formula	space group	method	remark	result
trigonal Ge₂MgS₁₄Sm₆	P3	r2SCAN meta-GGA	4f moments left out	net moment 0.0 μB/atom
BaTi4O9	Pmmn	TASK	-	calculated excess of the least direct gap over the band gap in TASK 0.23 eV
monoclinic As₃Bi₄Se	Pm	r2SCAN+rVV10	-	density 8.54 g/cm³; energy above competing phases 57 meV/atom; cohesive energy 2.81 eV/atom; states at Fermi level 0.36 per eV per atom
tetragonal BeCu₂SiTe₄	I4̄	r2SCAN meta-GGA	-	density 5.59 g/cm³; energy above competing phases 8 meV/atom; cohesive energy 3.37 eV/atom
monoclinic Cd₂HfO₄	C2/m	HSE06 hybrid DFT	-	calculated least direct gap 3.33 eV; calculated band gap with spin-orbit coupling 3.25 eV
Y2ZnS4	Pnma	G₀W₀@r2SCAN	-	calculated excess of the least direct gap over the band gap by G0W0, before the exciton 0.00 eV
monoclinic CaLaMnNbO₆	Pc	r2SCAN+U	without scattering by spins	lattice thermal conductivity along a at 300 K by the Boltzmann equation in r2SCAN+U 2.39 W/(m K); lattice thermal conductivity along b at 300 K by the Boltzmann equation in r2SCAN+U 2.10 W/(m K); lattice thermal conductivity along c at 300 K by the Boltzmann equation in r2SCAN+U 2.40 W/(m K); lattice thermal conductivity in its best direction at 300 K by the Boltzmann equation in r2SCAN+U 2.50 W/(m K); mean lattice thermal conductivity with one isotope of each element at 300 K by the Boltzmann equation in r2SCAN+U 2.32 W/(m K)
PuFeAl	P-62m	r2SCAN meta-GGA	-	density 9.86 g/cm³; energy above competing phases 112 meV/atom; cohesive energy 4.01 eV/atom; states at Fermi level 1.09 per eV per atom